Simulation summary

| crystal | symmetry | theory | shear modulus G [GPa] | modulus of elasticity [GPa] |
|---|---|---|---|---|
| BaSrTiGeO₆ | #160 | DFT (r2SCAN) | 119 | 293 |
| Er₂Al₃Si₂ | #12 | DFT (r2SCAN) | 73.7 | 176 |
| PbFCl-type YOCl | - | DFT (r2SCAN) | 37 | 96 |
| LiCaSiB₇ | #26 | DFT (r2SCAN) | 68 | 173 |
| Pb₈BeMn₈O₁₁(BO₃)₇ | #1 | r2SCAN+U | 33 | 86 |
| ordered Ba₀.₅Sr₀.₅VO₃ | #225 | DFT (r2SCAN) | 110 | 277 |
| VRh₆GaH₂ | #225 | DFT (r2SCAN) | 133 | 340 |
| CaPtAl | Pnma | DFT-PBE | 29 | 79 |
| ThSbTe | #129 | DFT (r2SCAN) | 34.5 | 89 |
| AgNbMoO₆ | #62 | r2SCAN+rVV10 | 23.6 | 61.8 |
| CsCl-type PtAl | - | DFT (r2SCAN) | 37 | 105 |
| Ni₂Ge | #189 | DFT (r2SCAN) | 58.8 | 159 |